crystal & system & theory & remark & e33 [C m⁻²] & e31 [C m⁻²] & e32 [C m⁻²] & e15 [C m⁻²] & e24 [C m⁻²] \\
\hline
polar orthorhombic (Pca21) Hf0.5Zr0.5O2 with Y on 6.25% of the cation sites and compensating vacancies on 1.56% of the O sites & (001) film at +2% biaxial strain, one quasi-random Hf15Zr15Y2O63 cell, single domain, axis 1 the long one and 3 along the polarization as counted from fluorite & r²SCAN & not checked against measurements & -1.93 & -3.13 & -1.97 & -0.60 & 0.42 \\